Simulation summary

1. MoNbN in P3m1: HSE06 calculated bandgap energy 0.00 eV